Formula, Case, Functional, Remark, Result
zinc-blende Ge0.5Si0.5, Co_Ge defect, r2SCAN with HSE06 band edges, less sure for a partly filled d or f shell; a charge may not be stable; this method missed its lab check, transition level above valence band (+1/0) 0.07 eV; transition level below conduction band (+1/0) 1.03 eV; transition level above valence band (-1/-2) 0.94 eV; transition level below conduction band (-1/-2) 0.15 eV
amorphous Al2O3 with 7.2 OH/nm², "MoOCl4 adsorbed on a full inhibitor layer of (dimethylamino)trimethylsilane (bound by SiMe3(NMe2) + H* → SiC3H9* + C2H7N; 2.7 per nm²), surface cell area 1.11 nm², p = 10 Pa", transition-state theory on HSE06-D3(BJ)//r2SCAN+rVV10, not checked against measurements; one patch of a glass that a learned potential made; the slab has a lower form; with estimated vibrations, "log10 of the equilibrium fractional coverage by the intact molecule, ignoring reactions (400 °C) -7.1"
180° domain boundary on (21-30) in wurtzite SiC, "at -2% biaxial strain transverse to the polar axis, IDB* domain wall, kink-to-kink distance 2½ cells, step carried by the kinks already present", r2SCAN+rVV10, not checked against measurements, wall energy 595 mJ/m²; barrier for the whole wall to move one step 424.8 mJ/m²; field that removes the barrier for the whole wall to move at 0 K 38 MV/cm; change in polarization across the wall 400.5 μC/cm²
wz-GaN with a cation-site La concentration of 33.3%, "(0001) thin film under -3% biaxial strain, one quasirandom Ga32La16N48 supercell, monodomain state", PBEsol, the same calculation in r2SCAN+rVV10 missed its lab check; functionals disagree widely, "piezoelectric constant d33,f of a clamped film (along its normal) -0.60 pm/V"
"θ-CuAl2 grain boundary (asymmetric, 43°, planes (-5 -3 4)/(0 -1 3))", -, r²SCAN, -, excess volume per area 0.02 Å; shortest Al-Al distance 2.57 Å; shortest Al-Cu distance 2.31 Å; shortest Cu-Cu distance 2.31 Å
solid Hf(C8H14NO2)2(OtBu)2 (C8H14NO2 has SMILES CC1(C)COC(C(C)(C)[O-])=N1), "molecular crystal, space group P21/c, 4 formula units per primitive cell", PBE0-D4//rev-vdW-DF2, the same calculation in rev-vdW-DF2 missed its lab check on differences between like compounds, static sublimation energy (no vibrations) 113.2 kJ/mol; sublimation enthalpy at 298 K (estimated as the static energy minus 2RT) 108.2 kJ/mol; D4 dispersion part of the static sublimation energy 129.3 kJ/mol
hydroxylated α-quartz SiO2(0001) (9.7 geminal silanols per nm²) with 6.3 OH per nm² exchanged for Cl, 1.44 nm² slab cell, r2SCAN+rVV10, -, mean Bader charge (added Cl bonded to 1 Si) -0.77 e; mean Cl-Si bond length (added Cl bonded to 1 Si) 2.031 Å
pristine RuAl (110) facet, "Ru atom (in C10H9Ru; bonded to 8 C, and to 2 Al and 2 Ru of the surface) of reacted RuCp2 (split into C10H9Ru (on Al and Ru) and H (on Ru)), areal coverage of 1.00 per square nanometer", r2SCAN+rVV10, other products may be lower, shortest bond length Ru-C 2.09 Å; longest bond length Ru-C 2.35 Å; shortest bond length Ru-Al (to the surface) 2.62 Å; longest bond length Ru-Al (to the surface) 2.89 Å; shortest bond length Ru-Ru (to the surface) 2.99 Å; longest bond length Ru-Ru (to the surface) 3.03 Å